Relaxed structures from a DFT study of these cases:
- interstitial Ar in Ni2Al3 (P-3m1)
- a neutral Al vacancy in Ni2Al3 (P-3m1); the lowest of the inequivalent Al sites
- Ar trapped at a vacancy of Al in Ni2Al3 (P-3m1); the lowest of the inequivalent Al sites
- a neutral Ni vacancy in Ni2Al3 (P-3m1)
- Ar trapped at a vacancy of Ni in Ni2Al3 (P-3m1)
- Ar migration by the interstitial mechanism in Ni2Al3 (P-3m1)

They can include metastable forms, forms that only their symmetry keeps from distorting, and reference structures, such as a clean host or a free molecule. Many lattices were held, and may come from another functional. Learned potentials proposed many of the starting structures, and made any amorphous part.

A supercell (54 Al, 1 Ar and 36 Ni atoms), relaxed in r2SCAN:
91
Lattice="-6.0015 3.465 -9.7319 -6.0015 -3.465 9.7319 0 6.93 9.7319" pbc="T T T"
Al -6.092 3.419 -4.531
Ni -8.06 2.271 -4.143
Ni -4.034 2.271 -4.14
Ni -6.101 5.817 -4.072
Al -2.013 1.156 -3.158
Al -4.005 4.608 -3.178
Al -7.994 2.315 -1.725
Al -4.008 2.313 -1.719
Al -5.999 5.758 -1.692
Ni -10.025 1.153 -0.871
Ni -5.989 1.153 -0.733
Ni -2.009 1.153 -0.729
Ni -8.012 4.601 -0.7
Ni -4.001 4.606 -0.711
Ni -6.003 8.081 -0.7
Al -5.997 3.461 0.005
Al -2.007 3.454 0.001
Al -8.002 6.916 -0.012
Al -4.008 6.906 0.005
Ni -7.973 2.259 0.733
Ni -3.994 2.294 0.711
Ni -6.013 5.768 0.723
Al -9.894 1.08 1.34
Al -2.064 1.049 1.675
Al -5.882 1.129 1.674
Al -8.015 4.634 1.707
Al -4.011 4.611 1.716
Al -6.035 8.068 1.707
Ni -7.927 -0.058 2.329
Al -0.642 2.667 3.042
Al -7.777 2.393 3.137
Al -3.972 8.971 3.135
Al -3.99 2.318 3.175
Al -2.015 5.739 3.175
Al -6.007 5.764 3.163
Ar -10.521 1.422 3.455
Ni -6.042 1.111 4.133
Ni -2.01 1.153 4.189
Ni -8.037 4.567 4.155
Ni -4.013 4.611 4.167
Ni -5.986 8.118 4.157
Al -4.02 -0.006 4.849
Al -7.994 6.91 4.835
Al -8.065 0.021 4.919
Al -5.99 3.461 4.912
Al -4.005 6.898 4.915
Al -2.078 3.495 5.059
Al -10.022 3.54 5.19
Ni -6.024 -1.157 5.57
Ni -7.999 2.334 5.589
Ni -4.037 2.287 5.602
Ni -10.01 5.82 5.588
Ni -6.013 5.766 5.579
Ni -2.011 5.795 5.602
Al -4.028 -2.31 6.533
Al -6.022 1.144 6.573
Al -2.084 1.152 6.619
Al -4.032 4.623 6.595
Al -7.963 4.653 6.591
Al -0.05 4.67 6.618
Al -6.024 8.008 6.593
Al -6.033 -1.151 7.997
Al -8.021 2.293 8.012
Al -4.039 2.303 8.032
Al -10.015 5.744 8.007
Al -5.98 5.746 8.029
Al -2.025 5.789 8.032
Ni -6.018 1.142 9.003
Ni -8.007 4.587 8.997
Ni -4.002 4.606 9.02
Al -7.972 6.897 9.551
Al -4.011 -0.007 9.716
Al -5.996 3.452 9.695
Al -4 6.91 9.695
Al -0.01 6.92 9.716
Ni -6.026 -1.155 10.426
Ni -7.997 2.29 10.443
Ni -3.992 2.302 10.442
Ni -2.001 5.75 10.443
Ni -6.018 5.77 10.45
Ni -9.955 5.753 10.464
Al -5.955 1.243 11.406
Al -7.93 4.508 11.405
Al -3.985 4.597 11.437
Al -4 2.284 12.906
Al -5.932 5.72 12.897
Al -1.989 5.766 12.907
Ni -6.017 1.143 13.92
Ni -3.997 4.603 13.867
Ni -7.998 4.653 13.866
Al -6.018 3.462 14.581

A supercell (53 Al, 1 Ar and 36 Ni atoms), relaxed in r2SCAN:
90
Lattice="-6.0015 3.465 -9.7319 -6.0015 -3.465 9.7319 0 6.93 9.7319" pbc="T T T"
Al -5.992 3.456 -9.689
Al -6.019 3.474 -4.886
Ni -8.003 2.302 -4.154
Ni -4.089 2.359 -4.181
Ni -5.995 5.775 -4.154
Al -9.998 1.134 -3.168
Al -6.008 1.133 -3.169
Al -3.988 4.641 -3.168
Al -8.003 4.617 -3.149
Ar -2.021 1.017 -2.713
Al -8.003 2.309 -1.71
Al -4.222 2.449 -1.687
Al -6.009 5.772 -1.707
Ni -9.995 1.152 -0.709
Ni -6.01 1.152 -0.709
Ni -8.003 4.616 -0.71
Ni -4.007 4.636 -0.706
Ni -5.992 8.071 -0.705
Ni -2 1.178 -0.495
Al -4.011 -0.01 0.047
Al -2.001 3.485 0.03
Al -9.981 3.477 0.071
Al -6.026 3.478 0.074
Al -8.002 6.889 0.113
Ni -8.003 2.3 0.721
Ni -4.011 2.314 0.715
Ni -5.992 5.776 0.724
Al -9.998 1.152 1.714
Al -6.008 1.152 1.715
Al -8.004 4.607 1.721
Al -4 4.625 1.716
Al -5.991 8.083 1.718
Al -2.001 1.153 1.782
Al -8.002 2.307 3.156
Al -4.018 2.316 3.152
Al -6.014 5.768 3.152
Ni -10.001 1.162 4.14
Ni -6.004 1.162 4.14
Ni -8.002 4.617 4.149
Ni -4.009 4.613 4.138
Ni -6.012 8.081 4.14
Ni -2.002 1.15 4.162
Al -8.002 -0.011 4.846
Al -3.986 0.008 4.846
Al -2.001 3.436 4.842
Al -4.006 6.929 4.787
Al -9.998 3.465 4.854
Al -6.006 3.464 4.854
Al -8.002 6.924 4.86
Ni -2.001 5.655 5.545
Ni -5.917 -1.107 5.552
Ni -8.002 2.312 5.579
Ni -4.009 2.31 5.578
Ni -10.002 5.774 5.578
Ni -6.002 5.773 5.578
Al -6.016 1.175 6.564
Al -11.965 4.613 6.559
Al -8.002 4.62 6.572
Al -4.04 4.612 6.559
Al -5.789 -1.023 8.044
Al -8.002 2.323 8.022
Al -3.995 2.306 8.025
Al -2 5.421 8.045
Al -9.993 5.772 8.023
Al -6.012 5.772 8.023
Ni -5.997 1.17 9.026
Ni -8.003 4.621 9.011
Ni -4.011 4.606 9.026
Al -9.997 3.469 9.738
Al -6.008 3.468 9.738
Al -8.003 6.925 9.735
Ni -5.993 -1.151 10.448
Ni -8.003 2.315 10.443
Ni -10 5.773 10.445
Ni -6.006 5.773 10.445
Ni -2.001 5.762 10.44
Ni -4.011 2.31 10.456
Al -6.003 1.159 11.447
Al -8.003 4.619 11.435
Al -4.012 4.617 11.45
Al -5.986 -1.149 12.885
Al -8.002 2.306 12.873
Al -3.991 2.304 12.884
Al -10.002 5.782 12.878
Al -6.003 5.781 12.878
Al -2.001 5.755 12.882
Ni -8.003 4.619 13.834
Ni -5.995 1.149 13.87
Ni -3.992 4.616 13.872
Al -5.998 3.466 14.527

A supercell (53 Al, 1 Ar and 36 Ni atoms), relaxed in r2SCAN:
90
Lattice="-6.0015 3.465 -9.7319 -6.0015 -3.465 9.7319 0 6.93 9.7319" pbc="T T T"
Al -5.992 3.458 -9.695
Al -6.021 3.475 -4.891
Ni -8.004 2.303 -4.159
Ni -4.092 2.361 -4.186
Ni -5.997 5.778 -4.159
Al -9.991 1.131 -3.176
Al -6.014 1.132 -3.174
Al -8.004 4.62 -3.154
Al -3.988 4.641 -3.174
Al -5.975 8.085 -3.176
Ar -1.963 1.135 -2.719
Al -8.005 2.314 -1.714
Al -4.239 2.446 -1.693
Al -6.008 5.773 -1.713
Ni -9.993 1.153 -0.712
Ni -6.017 1.153 -0.712
Ni -8.004 4.62 -0.715
Ni -4.008 4.634 -0.712
Ni -5.995 8.075 -0.712
Ni -2.007 1.161 -0.499
Al -4.015 -0.008 0.032
Al -2.002 3.481 0.033
Al -9.977 3.481 0.083
Al -6.029 3.48 0.073
Al -8.004 6.897 0.085
Ni -8.004 2.301 0.717
Ni -4.013 2.316 0.709
Ni -5.996 5.779 0.718
Al -9.999 1.15 1.711
Al -6.009 1.151 1.71
Al -8.002 4.618 1.715
Al -4.003 4.627 1.71
Al -5.996 8.083 1.711
Al -2.003 1.155 1.777
Al -8.004 2.316 3.148
Al -4.019 2.319 3.147
Al -6.009 5.772 3.148
Ni -10.005 1.163 4.134
Ni -6.004 1.164 4.134
Ni -8.004 4.62 4.143
Ni -4.011 4.615 4.133
Ni -6.011 8.081 4.134
Ni -2.002 1.154 4.157
Al -8.005 -0.002 4.809
Al -3.984 0.012 4.839
Al -2.003 3.442 4.838
Al -6.008 3.467 4.85
Al -4 6.932 4.811
Al -10.001 3.467 4.85
Al -8.004 6.925 4.851
Ni -5.91 -1.101 5.543
Ni -2.003 5.665 5.542
Ni -8.004 2.312 5.573
Ni -4.01 2.313 5.573
Ni -10.004 5.775 5.572
Ni -6.005 5.774 5.573
Al -6.018 1.181 6.557
Al -8.005 4.621 6.566
Al -4.034 4.62 6.556
Al -5.751 -1.005 8.042
Al -8.005 2.323 8.018
Al -3.998 2.308 8.019
Al -2.006 5.475 8.039
Al -9.996 5.77 8.018
Al -6.015 5.77 8.018
Ni -5.999 1.17 9.02
Ni -8.005 4.621 9.006
Ni -4.013 4.608 9.021
Al -10 3.469 9.731
Al -6.01 3.469 9.732
Al -8.005 6.925 9.731
Ni -5.994 -1.149 10.44
Ni -8.005 2.315 10.438
Ni -10.002 5.773 10.439
Ni -6.008 5.774 10.438
Ni -2.002 5.764 10.439
Ni -4.012 2.315 10.45
Al -6.006 1.162 11.443
Al -8.005 4.621 11.43
Al -4.011 4.619 11.443
Al -5.987 -1.147 12.879
Al -8.007 2.307 12.871
Al -3.994 2.305 12.879
Al -10.007 5.776 12.873
Al -6.002 5.779 12.87
Al -2.002 5.757 12.878
Ni -8.004 4.62 13.827
Ni -5.997 1.149 13.865
Ni -3.995 4.617 13.865
Al -6.002 3.464 14.523

A supercell (53 Al, 1 Ar and 36 Ni atoms), relaxed in r2SCAN:
90
Lattice="-6.0015 3.465 -9.7319 -6.0015 -3.465 9.7319 0 6.93 9.7319" pbc="T T T"
Al -6.003 3.446 -9.583
Al -6.001 3.466 -4.869
Ni -8.002 2.305 -4.16
Ni -6.001 5.782 -4.167
Ni -4.01 2.374 -4.131
Al -10 1.147 -3.165
Al -6.005 1.146 -3.164
Al -8.003 4.616 -3.163
Al -4.046 4.718 -3.199
Al -8.003 2.308 -1.712
Al -4.204 2.469 -1.72
Al -6.019 5.781 -1.698
Ni -10.043 1.157 -0.713
Ni -5.962 1.157 -0.714
Ni -8.003 4.619 -0.708
Ni -3.955 4.624 -0.727
Ni -6.002 8.086 -0.689
Al -8.002 0.017 -0.016
Al -4 -0.019 0.147
Al -2.001 3.398 0.051
Al -9.984 3.486 0.053
Al -6.022 3.486 0.053
Al -8.003 6.861 0.169
Ni -8.003 2.304 0.71
Ni -4.032 2.306 0.706
Ni -5.975 5.771 0.725
Al -2.002 1.142 1.618
Al -9.974 1.154 1.715
Al -6.031 1.154 1.715
Al -8.003 4.596 1.726
Al -3.988 4.615 1.711
Al -5.972 8.068 1.738
Al -3.986 2.294 3.131
Al -8.002 2.311 3.155
Al -5.988 5.771 3.158
Ni -2.001 1.142 4.132
Ni -10.009 1.175 4.123
Ni -5.996 1.176 4.123
Ni -8.002 4.629 4.143
Ni -4.002 4.614 4.133
Ni -5.991 8.085 4.156
Al -8.002 -0.005 4.822
Al -2.001 3.432 4.821
Al -9.999 3.48 4.823
Al -6.006 3.48 4.824
Al -4.002 0.001 4.863
Al -8.002 6.938 4.851
Al -3.977 6.943 4.874
Ni -2 5.642 5.546
Ni -5.993 -1.091 5.602
Ni -8.002 2.319 5.576
Ni -4.003 2.317 5.565
Ni -10.005 5.788 5.578
Ni -6 5.788 5.578
Al -5.957 1.252 6.532
Al -11.939 4.6 6.549
Al -4.066 4.6 6.549
Al -8.003 4.66 6.565
Ni -8.003 0.188 7.291
Ar -2 7.686 7.562
Al -5.799 -0.996 8.012
Al -3.985 2.316 8.034
Al -8.002 2.438 8.038
Al -2.001 5.248 8.007
Al -10.008 5.785 8.034
Al -5.997 5.784 8.035
Ni -6.05 1.159 9.006
Ni -8.003 4.645 9.021
Ni -4.002 4.621 9.043
Al -9.998 3.472 9.74
Al -6.007 3.472 9.74
Ni -5.972 -1.158 10.438
Ni -8.003 2.316 10.457
Ni -4.028 2.306 10.457
Ni -2.001 5.709 10.457
Ni -9.979 5.771 10.459
Ni -6.026 5.77 10.459
Al -6.016 1.15 11.443
Al -8.002 4.626 11.461
Al -4.031 4.604 11.47
Al -6.019 -1.172 12.863
Al -8.003 2.315 12.883
Al -4.015 2.306 12.89
Al -9.995 5.78 12.902
Al -6.009 5.78 12.902
Al -2.001 5.788 12.878
Ni -6.002 1.149 13.865
Ni -8.002 4.614 13.895
Ni -4.012 4.62 13.888
Al -6.026 3.478 14.605

A supercell (54 Al, 1 Ar and 35 Ni atoms), relaxed in r2SCAN:
90
Lattice="-6.0015 3.465 -9.7319 -6.0015 -3.465 9.7319 0 6.93 9.7319" pbc="T T T"
Al -6.003 3.464 -9.725
Al -6.03 3.463 -5.028
Ni -8.01 2.311 -4.172
Ni -5.996 5.753 -4.154
Al -8.003 4.622 -3.163
Al -6 8.088 -3.156
Ar -4.408 2.067 -2.801
Al -8.059 2.365 -1.674
Al -6.035 5.782 -1.692
Ni -9.975 1.146 -0.681
Ni -6.114 1.091 -0.673
Ni -1.93 1.265 -0.749
Ni -7.998 4.626 -0.712
Ni -3.871 4.627 -0.749
Ni -6.007 8.084 -0.709
Al -3.996 0.034 -0.033
Al -5.97 3.454 -0.034
Al -8 6.933 0.012
Al -4.004 6.93 0.005
Al -8.02 -0.01 0.068
Al -9.996 3.48 0.057
Al -2.005 3.463 0.485
Ni -8.004 2.311 0.739
Ni -4.018 2.301 0.712
Ni -6.003 5.771 0.706
Al -2.009 1.09 1.713
Al -5.994 1.16 1.723
Al -7.995 4.6 1.7
Al -4.063 4.646 1.713
Al -5.991 8.092 1.717
Al -10.008 1.135 1.751
Al -3.994 2.315 3.137
Al -6.023 5.755 3.134
Al -7.997 2.306 3.156
Al -4.02 9.229 3.25
Ni -2.025 1.167 4.147
Ni -7.996 4.607 4.123
Ni -4.004 4.594 4.146
Ni -6.064 8.05 4.141
Ni -10.02 1.178 4.174
Ni -6.006 1.154 4.156
Al -8.061 6.897 4.686
Al -4.019 6.907 4.706
Al -8.047 -0.025 4.772
Al -9.998 3.5 4.78
Al -4.005 0.001 4.858
Al -6.004 3.463 4.859
Al -1.996 3.469 4.883
Ni -6.019 -1.121 5.601
Ni -7.982 2.279 5.601
Ni -3.992 2.317 5.581
Ni -10.005 5.774 5.57
Ni -6.006 5.77 5.559
Ni -2.018 5.792 5.578
Al -8.017 4.676 6.547
Al -9.961 8.046 6.548
Al -5.914 1.206 6.56
Al -10.006 1.503 6.589
Al -4 4.619 6.568
Al -6.512 7.79 6.616
Al -8.056 -0.029 7.664
Al -3.988 2.319 8.035
Al -2.013 5.747 8.039
Al -10.009 5.773 8.035
Al -5.785 -1.192 8.058
Al -7.927 2.518 8.058
Al -5.984 5.699 8.058
Ni -6.096 1.102 8.992
Ni -3.995 4.623 9.019
Ni -7.998 4.65 9.051
Al -5.987 3.465 9.788
Ni -3.995 2.315 10.445
Ni -2.006 5.778 10.438
Ni -5.973 -1.159 10.481
Ni -7.993 2.338 10.481
Ni -10.013 5.77 10.475
Ni -6.003 5.774 10.471
Al -4.016 4.638 11.432
Al -5.945 1.19 11.455
Al -8.024 4.627 11.483
Al -6.032 -1.126 12.88
Al -7.994 2.271 12.88
Al -4.003 2.31 12.867
Al -6.003 5.782 12.888
Al -2.029 5.768 12.866
Ni -6.009 1.152 13.887
Ni -7.992 4.594 13.904
Ni -4.01 4.633 13.856
Al -5.97 3.454 14.511
Al -7.702 4.444 16.32

A supercell (54 Al, 1 Ar and 35 Ni atoms), relaxed in r2SCAN:
90
Lattice="-6.0015 3.465 -9.7319 -6.0015 -3.465 9.7319 0 6.93 9.7319" pbc="T T T"
Al -6.054 3.496 -5.117
Ni -7.978 2.311 -4.159
Ni -5.992 5.753 -4.159
Ar -3.982 2.311 -3.478
Al -10.004 1.143 -3.163
Al -8.002 4.619 -3.164
Al -5.992 8.091 -3.163
Al -8.055 2.37 -1.685
Al -6.082 5.789 -1.684
Al -4.006 2.312 -1.283
Ni -1.993 1.149 -0.714
Ni -10.005 1.161 -0.713
Ni -6.012 1.15 -0.716
Ni -8.014 4.625 -0.709
Ni -4.003 4.632 -0.714
Ni -6.009 8.082 -0.713
Al -10.005 3.466 0.035
Al -6.024 3.477 0.048
Al -8.005 6.929 0.035
Ni -8.005 2.305 0.719
Ni -6 5.779 0.72
Ni -4.002 2.309 0.903
Al -10.004 1.148 1.715
Al -6.021 1.144 1.73
Al -1.984 1.144 1.73
Al -8.016 4.628 1.702
Al -4.003 4.642 1.731
Al -5.997 8.089 1.716
Al -7.989 2.355 3.137
Al -6.034 5.742 3.138
Al -4.002 2.31 3.213
Ni -10.004 1.204 4.142
Ni -7.991 4.614 4.142
Ni -6.044 8.061 4.143
Ni -5.97 1.174 4.153
Ni -2.033 1.173 4.154
Ni -4.002 4.584 4.154
Al -7.948 0.032 4.604
Al -4.002 6.868 4.609
Al -10.003 3.513 4.758
Al -8.044 6.906 4.762
Al -4.002 -0.008 4.901
Al -6.009 3.469 4.901
Al -1.995 3.468 4.901
Ni -6.028 -1.154 5.572
Ni -8.014 2.288 5.572
Ni -4.003 2.31 5.602
Ni -10.003 5.775 5.571
Ni -5.987 5.796 5.574
Ni -2.016 5.796 5.573
Al -6.005 1.154 6.567
Al -10.005 1.599 6.64
Al -8.013 4.625 6.569
Al -4.003 4.62 6.568
Al -6.379 7.869 6.638
Al -5.952 -1.094 8.048
Al -7.925 2.324 8.048
Al -4.003 2.309 8.023
Al -5.976 5.701 8.047
Al -2.03 5.699 8.048
Al -10.004 5.775 8.019
Ni -5.994 1.16 9.023
Ni -7.998 4.617 9.019
Ni -4.003 4.609 9.023
Al -10.004 3.474 9.727
Al -11.998 6.926 9.726
Al -8.011 6.926 9.726
Al -7.984 0.012 9.778
Al -6.002 3.464 9.767
Al -4.003 6.906 9.777
Ni -4.003 2.31 10.448
Ni -10.005 5.776 10.447
Ni -6.002 -1.16 10.452
Ni -8.007 2.313 10.452
Ni -6.007 5.777 10.451
Ni -1.997 5.777 10.452
Al -5.99 1.162 11.434
Al -8.01 4.624 11.447
Al -4.001 4.606 11.434
Al -6.017 -1.112 12.87
Al -7.971 2.276 12.869
Al -4.001 2.31 12.87
Al -10.004 5.775 12.9
Al -5.956 5.763 12.869
Al -2.045 5.764 12.87
Ni -6.014 1.148 13.874
Ni -7.959 4.595 13.872
Ni -4.001 4.633 13.874
Al -5.96 3.44 14.49
Al -7.616 4.396 16.372
